Calculated properties

Compound & Case & Theory & Remark & Result \\
\hline
amorphous InGaZnO$_{4}$ (a-InGaZnO$_{4}$) & O atom (neighbours Ga at 2.03 Å (which has 5 O), Zn at 2.06 Å (4 O), In at 2.09 Å (5 O), In at 2.32 Å (6 O); 2.78 Å from the defect) at an O vacancy holding one H (charge +1; as H on metal; the missing O was bonded to 1 In, 1 Ga and 2 Zn; nearest metals Ga at 1.9 Å, In at 2.3 Å, Zn at 2.6 Å, Zn at 3.1 Å and In at 3.6 Å) & HSE06 on r2SCAN geometries & such values missed their lab check; a learned potential made the glass; includes a lasting rearrangement of the glass & quadrupole coupling C_Q of ¹⁷O -2.47 MHz; field-gradient asymmetry η 0.60 \\
amorphous In-Ga-Zn oxide (In:Ga:Zn = 5:1:6) & O atom (bonded to 1 In, 1 Ga and 2 Zn at 1.83 to 2.34 Å), defect-free, quenched sample 2 & HSE06 on r2SCAN geometries & such values missed their lab check; a learned potential made the glass & quadrupole coupling C_Q of ¹⁷O -1.90 MHz \\
amorphous In-Ga-Zn oxide (In:Ga:Zn = 2:2:1) & O atom (neighbours Zn at 1.97 Å (which has 4 O), In at 2.10 Å (5 O), In at 2.15 Å (5 O), In at 2.55 Å (6 O); 3.25 Å from the defect) at interstitial H (charge -1; as H on metal; nearest metals Ga at 1.6 Å, In at 2.7 Å, Zn at 2.8 Å, In at 3.1 Å and Ga at 3.5 Å) & r2SCAN & such values missed their lab check; a learned potential made the glass; usually not the lowest form at this charge; includes a lasting rearrangement of the glass & quadrupole coupling C_Q of ¹⁷O 3.32 MHz; field-gradient asymmetry η 0.57 \\
indium gallium oxide (amorphous, 1 In per 1 Ga) & O atom (bonded to 2 In and 1 Ga at 1.88 to 2.32 Å), defect-free, quenched sample 1 & HSE06 on r2SCAN geometries & such values missed their lab check; a learned potential made the glass & quadrupole coupling C_Q of ¹⁷O 4.87 MHz \\
amorphous In-Ga-Zn oxide (In:Ga:Zn = 3:1:2) & O atom (bonded to 1 In and 2 Zn; 3.45 Å from the defect) at an O vacancy (charge +2; the missing O was bonded to 1 In, 1 Ga and 2 Zn; nearest metals Ga at 1.9 Å, In at 2.4 Å, Zn at 2.4 Å, Zn at 2.9 Å and Zn at 3.0 Å) & r2SCAN & such values missed their lab check; a learned potential made the glass; includes a lasting rearrangement of the glass & quadrupole coupling C_Q of ¹⁷O 4.33 MHz; field-gradient asymmetry η 0.24 \\
a-In–Ga–Zn–O with cation ratio In:Ga:Zn = 1:3:2 & O atom (bonded to 1 In, 1 Ga and 1 Zn at 1.84 to 2.16 Å), defect-free, quenched sample 3 & r2SCAN with semicore states & such values missed their lab check; a learned potential made the glass & quadrupole coupling C_Q of ¹⁷O 4.76 MHz \\
a-In–Ga–Zn–O with cation ratio In:Ga:Zn = 3:2:1 & O atom (bonded to 3 In at 2.03 to 2.09 Å), defect-free, quenched sample 1 & r2SCAN with semicore states & such values missed their lab check; a learned potential made the glass & quadrupole coupling C_Q of ¹⁷O 5.10 MHz \\
amorphous In$_{2}$O$_{3}$ (a-In$_{2}$O$_{3}$) & O atom (bonded to 3 In; 3.43 Å from the defect) at an O vacancy holding two H (charge +2; as one H on metal and a hydroxyl; the missing O was bonded to 4 In; nearest metals In at 1.9 Å, In at 2.2 Å, In at 2.3 Å, In at 2.5 Å and In at 3.7 Å) & LAK on r2SCAN geometries & such values missed their lab check; a learned potential made the glass & quadrupole coupling C_Q of ¹⁷O 4.56 MHz \\
a-In–Ga–Zn–O with cation ratio In:Ga:Zn = 3:1:1 & O atom (bonded to 4 In; 2.67 Å from the defect) at an O vacancy holding one H (charge +1; as H on metal; the missing O was bonded to 1 In and 3 Zn; nearest metals In at 2.0 Å, Zn at 2.1 Å, Zn at 2.2 Å, Zn at 2.7 Å and Zn at 3.2 Å) & LAK on r2SCAN geometries & such values missed their lab check; a learned potential made the glass & quadrupole coupling C_Q of ¹⁷O 2.86 MHz \\
amorphous In-Zn oxide (In:Zn = 1:2) & O atom (bonded to 1 In and 2 Zn at 1.97 to 2.05 Å), defect-free, quenched sample 2 & HSE06 on r2SCAN geometries & such values missed their lab check; a learned potential made the glass; the sign means little, as η is near 1 & quadrupole coupling C_Q of ¹⁷O -3.61 MHz \\
indium gallium oxide (amorphous, 1 In per 5 Ga) & O atom (bonded to 1 In and 2 Ga; 3.19 Å from the defect) at an O vacancy holding one H (charge +1; as H on metal; the missing O was bonded to 1 In and 2 Ga; nearest metals Ga at 1.8 Å, In at 2.2 Å, Ga at 2.3 Å, Ga at 3.4 Å and Ga at 3.7 Å) & r2SCAN & such values missed their lab check; a learned potential made the glass & quadrupole coupling C_Q of ¹⁷O 3.38 MHz; field-gradient asymmetry η 0.46 \\
amorphous In-Ga oxide (In:Ga = 1:2) & O atom (bonded to 1 In and 2 Ga; 3.18 Å from the defect) at an O vacancy (charge +2; the missing O was bonded to 2 In and 1 Ga; nearest metals Ga at 2.1 Å, In at 2.4 Å, In at 2.7 Å, Ga at 3.0 Å and Ga at 3.4 Å) & LAK on r2SCAN geometries & such values missed their lab check; a learned potential made the glass & quadrupole coupling C_Q of ¹⁷O 4.08 MHz \\
a-In–Ga–Zn–O with cation ratio In:Ga:Zn = 4:2:3 & O atom (bonded to 2 In and 1 Ga; 3.27 Å from the defect) at interstitial H (charge -1; as a hydroxyl; nearest metals Zn at 2.4 Å, Zn at 2.6 Å, Ga at 2.7 Å, In at 2.8 Å and In at 2.8 Å) & LAK on r2SCAN geometries & such values missed their lab check; a learned potential made the glass; metals trap two of the electrons, and in HSE06 such forms are almost never as stable as charge +1 & quadrupole coupling C_Q of ¹⁷O 4.65 MHz \\
amorphous In-Zn oxide (In:Zn = 1:3) & O atom (bonded to 1 In and 3 Zn; 3.23 Å from the defect) at interstitial H (charge -1; as H on metal; nearest metals Zn at 1.7 Å, Zn at 1.7 Å, Zn at 2.9 Å, In at 2.9 Å and Zn at 3.1 Å) & LAK on r2SCAN geometries & such values missed their lab check; a learned potential made the glass; usually not the lowest form at this charge & quadrupole coupling C_Q of ¹⁷O 4.29 MHz \\
a-In–Ga–Zn–O with cation ratio In:Ga:Zn = 2:1:1 & O atom (bonded to 2 In and 1 Ga at 1.85 to 2.09 Å), defect-free, quenched sample 6 & HSE06 on r2SCAN geometries & such values missed their lab check; a learned potential made the glass & quadrupole coupling C_Q of ¹⁷O 4.79 MHz \\
a-In–Ga–Zn–O with cation ratio In:Ga:Zn = 1:2:1 & O atom (bonded to 2 In and 1 Ga; 3.19 Å from the defect) at an O vacancy (charge 0; the missing O was bonded to 1 In and 2 Ga; nearest metals In at 1.6 Å, Ga at 1.7 Å, Ga at 2.1 Å, Ga at 3.5 Å and Ga at 3.7 Å) & HSE06 on r2SCAN geometries & such values missed their lab check; a learned potential made the glass & quadrupole coupling C_Q of ¹⁷O 4.16 MHz \\